DFT results

According to r²SCAN, potassium zinc chromium fluoride (KZnCrF6) (space group Imma) has a magnetization M of 0.3 Bohr magnetons per atom. At the PBE level, C15 ScNi2 shows a softest optical mode frequency at q = 0 (negative if unstable) of 106.1 1/cm. According to PBE, hafnium titanium vanadium oxide (HfTiV2O8) (space group P2) has a minimum distance from V to its nearest neighbors of 1.907 angstrom and a d_max from V to its first coordination shell of 1.987 angstrom. According to PBEsol, yttrium gallium nitride (YGa4N5) (space group C2/m) has a softest optical mode frequency at q = 0 (negative if unstable) of -115.9 1/cm, an ε∞ (isotropic average) of 9.238 and a direction-averaged n(0) of 3.039.